Computed values

According to PBEsol on HSE06 geometries, fluorine on the oxygen site neighboring lanthanum on the hafnium site in o-HfO2 in #29 (charge -1, spin 1/2, on the O site with 3 Hf at a mean 2.10 Å, about C1 symmetry, nucleus: Hf with 7 O at 2.06 to 2.22 Å, 3.36 Å from the atom with the most spin) (remark: this charge is never the stable one; the electron may be partly the host's own) has a net unpaired spin inside the atomic Voronoi polyhedron of 0.024 electrons.
According to r2SCAN on HSE06 geometries, B on Si's site next to Cl on C's site in 4H-SiC in P63mc (4H polytype, charge +1, spin 1/2, on the hexagonal site of C and the quasi-cubic site of Si, about C1 symmetry, nucleus: C with 4 Si at 1.88 to 1.90 Å, 4.4 Å from the atom with the most spin) has a net unpaired spin inside the atomic Voronoi polyhedron of 0.016 electrons.
According to r2SCAN on HSE06 geometries, substitutional gold neighboring interstitial lithium in Si (charge 0, spin 1, about C3v symmetry, nucleus: Si with 4 Si at 2.33 to 2.35 Å, 6.11 Å from the atom with the most spin, mean of 3 alike) (remark: the ground state is unsure) has a net unpaired spin inside the atomic Voronoi polyhedron of 0.023 electrons.